Computed values

RbAgPuSeS₂ (No. 11) by r2SCAN+rVV10 → rubidium electric field gradient (Vzz) -1.52 ×10²¹ V/m², η of the EFG at Rb 0.93, absolute value of the nuclear quadrupole coupling constant of rubidium 4.91 MHz, highest nuclear quadrupole resonance frequency of rubidium 2.79 MHz, silver electric field gradient (Vzz) -0.67 ×10²¹ V/m², η of the EFG at Ag 0.74
HfZr₂NbN₄ (No. 10) by DFT-r2SCAN → formation energy -1.7 eV per atom
MnCr₂O₈ (No. 147) by r2SCAN+U+rVV10 → elastic constant C15 -1.8 GPa
K2Zn2MnS4 (C2/m) by DFT-r2SCAN → mh* along b 0.35 m_e